Calculated properties

compound, space group, system, method, remark, result
ruthenium metal, "P63/mmc, hexagonal", "cleavage through a sheet of Ga on Ru sites in the (0001) plane, 3.95 Ga per nm² or 1 per 4 primitive cells of the plane, neutral cell, cut between atomic planes 2.13 Å apart", r²SCAN, r2SCAN probably overstates the clean faces' magnetism, tensile stress across the cleavage plane when rigidly opened by 0.25 Å 29.1 GPa; tensile stress across the cleavage plane when rigidly opened by 0.45 Å 33.7 GPa; tensile stress across the cleavage plane when rigidly opened by 0.54 Å 34.1 GPa; tensile stress across the cleavage plane when rigidly opened by 0.65 Å 33.5 GPa; tensile stress across the cleavage plane when rigidly opened by 0.9 Å 29.2 GPa; tensile stress across the cleavage plane when rigidly opened by 1.4 Å 17.9 GPa
titanium mononitride, "Fm-3m, cubic", "cleavage through a sheet of O on N sites in the (100) plane, 2.79 O per nm² or 1 per 4 primitive cells of the plane, neutral cell, cut between atomic planes 2.12 Å apart, with Ti and N outermost on both sides", r²SCAN, -, tensile stress across the cleavage plane when rigidly opened by 0.25 Å 28.7 GPa; tensile stress across the cleavage plane when rigidly opened by 0.38 Å 30.9 GPa; tensile stress across the cleavage plane when rigidly opened by 0.45 Å 30.5 GPa; tensile stress across the cleavage plane when rigidly opened by 0.65 Å 26.2 GPa; tensile stress across the cleavage plane when rigidly opened by 0.9 Å 18.8 GPa; tensile stress across the cleavage plane when rigidly opened by 1.4 Å 7.62 GPa
Cu, Fm-3m, "cleavage through a sheet of Si on Cu sites in the (100) plane, 3.92 Si per nm² or 1 per 4 primitive cells of the plane, neutral cell, cut between atomic planes 1.79 Å apart", r²SCAN, -, tensile stress across the cleavage plane when rigidly opened by 2.2 Å 4.31 GPa